With DFT-r2SCAN, we obtain for Mn-site Co in ZrTi3Mn2 in P4/mmm, #123 (25% Co doping) a DOS within ~0.4 eV of E_F of 0.871 states/eV per atom.
Calculations on a substitutional Sc dopant in rhombohedral antimony (3.12% Sc doping) with DFT-PBEsol yield a DOS within ~0.4 eV of E_F of 0.278 states/eV per atom.
Calculations on Cr2Ru4BeSn in P4/mmm, #123 with DFT-r2SCAN yield a DOS within ~0.4 eV of E_F of 0.671 states/eV per atom, a degree of spin polarisation around E_F of 51.86 %, a highest spin moment of any atom of 2.634 μB, an orbital moment of the most magnetic element of -0.008 μB and a ΔH_mix relative to CrRu2Sn (Fm-3m) and CrRu2Be (Fm-3m) of 74.86 meV per atom.
With DFT (LDA), we obtain for copper(II) oxide in P4_2/mmc, #131 a DOS within ~0.4 eV of E_F of 0.563 states/eV per atom.
With DFT-PBEsol, we obtain for a substitutional vanadium dopant in copper in Fm-3m, #225 (6.25% V doping) a DOS within ~0.4 eV of E_F of 0.489 states/eV per atom, a degree of spin polarisation around E_F of 19.77 %, a net spin magnetic moment per cell of 2.515 μB and a highest spin moment of any atom of 1.710 μB.
Calculations on Cs2KTiF6 in Fm-3m, #225 with DFT-PBEsol yield a DOS within ~0.4 eV of E_F of 0.420 states/eV per atom, a degree of spin polarisation around E_F of 99.59 % and a highest spin moment of any atom of 0.759 μB.
With r²SCAN+SOC, we obtain for Ba-site Zr in Ba2Mg3Ag in R-3m, #166 (on 1 of 8 sublattice sites) a DOS within ~0.4 eV of E_F of 0.832 states/eV per atom.
Calculations on SrAu4In in F-43m, #216 with WC yield a DOS within ~0.4 eV of E_F of 0.483 states/eV per atom, a G_Hill of 19.50 GPa, a VRH Young's modulus of 54.86 GPa, a C11 of 114.9 GPa, a C12 of 89.47 GPa and a C44 of 25.99 GPa.
Calculations on La2Ag3GaAl4 in P-4m2 with DFT-HSE06 yield a DOS within ~0.4 eV of E_F of 0.380 states/eV per atom.
With DFT-r2SCAN, we obtain for Mo-site Sb in SrMoF6 in R-3, #148 (on 1 of 4 sublattice sites) (remark: doubtful: the cells may differ in a second way, such as a distortion that only some of them made, so their differences needn't come from the stated change) a DOS within ~0.4 eV of E_F of 0.206 states/eV per atom.
Calculations on a neutral As-on-In antisite (site 2 of 3) in In3AlN3As in P3m1 (32-atom cell) with HSEsol yield a DOS within ~0.4 eV of E_F of 0.056 states/eV per atom.
Calculations on a neutral Zr vacancy (8-fold site) in Zr3AgZn2 in P4/mmm (24-atom cell) with HISS yield a DOS within ~0.4 eV of E_F of 0.616 states/eV per atom.
Calculations on C-site B (site 3 of 3) in Sn3Si4C3 in P1, #1 (on 1 of 9 sublattice sites) with r²SCAN+SOC yield a DOS within ~0.4 eV of E_F of 0.115 states/eV per atom.
With DFT-HSE06, we obtain for Pd-site Li (site 1 of 5) in Pd7Ag5 in Pmm2, #25 (on 1 of 21 sublattice sites) a DOS within ~0.4 eV of E_F of 0.425 states/eV per atom.
With DFT-r2SCAN, we obtain for a neutral In-on-Pd antisite (site 2 of 2) in Pd4AuIn3 in P4/mmm (32-atom cell) a DOS within ~0.4 eV of E_F of 0.325 states/eV per atom.
Calculations on S-site I (site 6 of 6) in Mo3ReS6Te2 in P1, #1 (on 1 of 12 sublattice sites) with vdW-DF-cx yield a DOS within ~0.4 eV of E_F of 0.258 states/eV per atom.